DFT results

gas-phase dissociative ionization e⁻ + MeOCH2CH2OMe → CH3OCH2CH2O⁺ (as loosely held pieces) + CH3 + 2 e⁻, parent molecule: 1,2-dimethoxyethane
functional: B2GP-PLYP-D3(BJ)//ωB97X-D3(BJ)
remark: this method's mean absolute error is over its lab check's limit
minimum energy thermochemically required for the reaction at 0 K: 9.03 eV

gas-phase dissociative electron attachment e⁻ + IrCp(C2Me2) → IrCp⁻ + MeC≡CMe, C2Me2: 2-butyne
functional: PBE0-D3(BJ)//ωB97X-D3(BJ)
remark: not checked against measurements
minimum energy thermochemically required for the reaction at 0 K: 3.35 eV

dissociative ionization of gaseous PCl4 into PCl3 + Cl⁺ + 2 e⁻ by electron impact
functional: ωB97M-V//ωB97X-D3(BJ)
remark: not checked against measurements
minimum energy thermochemically required for the reaction at 0 K: 13.89 eV

CrCl2⁺ + O + 2e⁻ channel in electron ionization of gaseous CrOCl2
functional: ωB97M-V//ωB97X-D3(BJ)
remark: not checked against measurements; unsure, as CCSD(T) disagrees
minimum energy thermochemically required for the reaction at 0 K: 14.19 eV

gas-phase ion-pair formation e⁻ + GeMe3Et → GeMe2Et⁺ + CH3⁻ + e⁻
functional: r2SCAN-D4//ωB97X-D3(BJ)
remark: not checked against measurements
minimum energy thermochemically required for the reaction at 0 K: 9.57 eV

electron-induced dipolar dissociation of gaseous AsF2Br into F⁻ and AsFBr⁺
functional: CCSD(T)//ωB97X-D3(BJ)
remark: not checked against measurements
minimum energy thermochemically required for the reaction at 0 K: 10.03 eV

gas-phase dissociative ionization e⁻ + InMe2(nBu) → InMe2⁺ + nBu + 2 e⁻
functional: r2SCAN-D4//ωB97X-D3(BJ)
remark: not checked against measurements
minimum energy thermochemically required for the reaction at 0 K: 8.14 eV

AsBr + Cl⁻ channel of DEA to gaseous AsClBr
functional: ωB97M-V//ωB97X-D3(BJ)
remark: not checked against measurements
minimum energy thermochemically required for the reaction at 0 K: -0.44 eV

the gas-phase dissociative electron attachment e⁻ + ZrCpF3 → ZrF3⁻ + Cp
functional: ωB97M-V//ωB97X-D3(BJ)
remark: not checked against measurements
minimum energy thermochemically required for the reaction at 0 K: 3.18 eV

gas-phase dissociative electron attachment e⁻ + SnH2(NMe2) → SnH(NMe2) + H⁻
functional: CCSD(T)//ωB97X-D3(BJ)
remark: not checked against measurements
minimum energy thermochemically required for the reaction at 0 K: 0.69 eV

the gas-phase ion-pair formation e⁻ + CoCp(CO) → CoCp⁻ + CO⁺ + e⁻
functional: CCSD(T)//ωB97X-D3(BJ)
remark: not checked against measurements; some of this molecule's thresholds have a large triples correction; a structure keeps a stray imaginary mode
minimum energy thermochemically required for the reaction at 0 K: 15.24 eV

dissociative ionization of gaseous IrFCl3 into IrFCl2 + Cl⁺ + 2 e⁻ by electron impact
functional: PBE0-D3(BJ)//ωB97X-D3(BJ)
remark: not checked against measurements
minimum energy thermochemically required for the reaction at 0 K: 15.50 eV

reaction BH(NH2)2(g) + e⁻ → BH(NH2)⁺(g) + NH2⁻(g) + e⁻
functional: PBE0-D3(BJ)//ωB97X-D3(BJ)
remark: not checked against measurements
minimum energy thermochemically required for the reaction at 0 K: 11.89 eV

gas-phase dissociative electron attachment e⁻ + InH(NMe2) → In(NMe2)⁻ + H
functional: r2SCAN-D4//ωB97X-D3(BJ)
remark: not checked against measurements
minimum energy thermochemically required for the reaction at 0 K: 0.88 eV

InF2 + Cl⁻ channel of DEA to gaseous InF2Cl
functional: PBE0-D3(BJ)//ωB97X-D3(BJ)
remark: not checked against measurements
minimum energy thermochemically required for the reaction at 0 K: 0.00 eV

gas-phase dissociative ionization e⁻ + Si(nPr)(OMe) → Si(nPr)⁺ + OCH3 + 2 e⁻
functional: ωB97M-V//ωB97X-D3(BJ)
remark: not checked against measurements
minimum energy thermochemically required for the reaction at 0 K: 11.14 eV